DFT results

Crystal, Symmetry, System, experimental value, Method, Remark, Result
ThNF, R-3m, +1.5% biaxial strain in the (0001) plane, -, HSE06+BSE, doubtful, binding energy of the lowest direct exciton 0.531 eV; refractive index at 589 nm with excitons 2.346
CsK2InCl6, R3, +1% biaxial strain in the (0001) plane, -, HSE06+BSE, -, binding energy of the lowest direct exciton 1.999 eV; energy of the lowest bright exciton 3.779 eV; refractive index at 589 nm with excitons 1.732
2H delafossite CuAlO2, -, -, -, HSE06+BSE, -, binding energy of the lowest direct exciton 0.541 eV; energy of the lowest bright exciton 3.637 eV; refractive index at 589 nm with excitons 2.442
CaZnHgF6, Imm2, -, -, HSE06+BSE, -, binding energy of the lowest direct exciton 1.444 eV; refractive index at 589 nm with excitons 1.671
rhombohedral potassium rubidium bismuth fluoride KRb2BiF6, R3, -, -, HSE06+BSE, -, binding energy of the lowest direct exciton 2.046 eV; energy of the lowest bright exciton 4.196 eV; refractive index at 589 nm with excitons 1.613
tetragonal beryllium oxide BeO, I4/m, ε_biax = +3% in the (001) plane, "unstrained BeO (hexagonal, P63mc): refractive index 1.719 (293 K); unstrained BeO (wurtzite, P63mc): exciton binding energy 175 meV", HSE06+BSE, -, binding energy of the lowest direct exciton 0.753 eV; energy of the lowest bright exciton 7.140 eV; refractive index at 589 nm with excitons 1.702
wurtzite BeS, P6_3mc, ε_biax = +0.75% in the (11-20) plane, -, HSE06+BSE, doubtful: the reference from which the result counts may be unsound, binding energy of the lowest direct exciton 0.358 eV
hexagonal rubidium scandium sulfide RbScS2, P6_3/mmc, same cell size and shape as CsScS2, -, HSE06+BSE, -, binding energy of the lowest direct exciton 0.488 eV; energy of the lowest bright exciton 2.975 eV; refractive index at 589 nm with excitons 2.595
K2H2IBr3, P3m1, -, -, HSE06+BSE, -, binding energy of the lowest direct exciton 1.388 eV; refractive index at 589 nm with excitons 1.854
tetragonal calcium fluoride CaF2, P4_2/mnm, -, "CaF2 (Fm-3m): exciton binding energy 1 eV (single crystal, from exciton peak to conduction band bottom, spectra accuracy about 0.6 eV, X-ray emission/quantum yield spectra), refractive index 1.43 (mean index)", HSE06+BSE, -, binding energy of the lowest direct exciton 1.772 eV; refractive index at 589 nm with excitons 1.522
rhombohedral RbSbF6, R-3, -, -, G0W0+BSE, -, binding energy of the lowest direct exciton 4.693 eV; energy of the lowest bright exciton 7.185 eV; refractive index at 589 nm with excitons 1.290
H4NF-III, -, -, "H4NF (solid, P63mc): refractive index 1.315 (at 589 nm)", G0W0+BSE, -, binding energy of the lowest direct exciton 1.084 eV; energy of the lowest bright exciton 8.879 eV; refractive index at 589 nm with excitons 1.555
orthorhombic scandium hafnium oxide Sc2HfO5, Cmcm, -, -, HSE06+BSE, -, binding energy of the lowest direct exciton 0.896 eV; energy of the lowest bright exciton 5.803 eV; refractive index at 589 nm with excitons 2.028
rhombohedral SrMgC2O6, R-3, ε_biax = +2% in the (0001) plane, -, HSE06+BSE, -, binding energy of the lowest direct exciton 3.090 eV; energy of the lowest bright exciton 6.386 eV; refractive index at 589 nm with excitons 1.704
tetragonal HfSiO4, I4_1/amd, uniaxial strain ε = +0.5% along [001], -, HSE06+BSE, -, binding energy of the lowest direct exciton 1.022 eV; energy of the lowest bright exciton 6.595 eV; refractive index at 589 nm with excitons 2.013
cubic gallium tantalum oxide GaTaO4, F-43m, same cell size and shape as GaVO4, -, HSE06+BSE, -, binding energy of the lowest direct exciton 1.516 eV; energy of the lowest bright exciton 5.331 eV; refractive index at 589 nm with excitons 1.594